Calculated properties

Calculations on Ba2SrCr2O6 in I4/mmm with r²SCAN+U shifted to the HSE06 gap yield a long-wavelength limit of the optical refractive index n∞ of 2.10, a high-frequency dielectric constant ε∞ of 4.40, a real part of the complex refractive index at 589 nm of 2.52, a long-wavelength Δn of 0.117, a birefringence value (Δn) at λ = 589 nm of 0.644 and a direct absorption onset at α = 1 μm⁻¹ of 2.07 eV.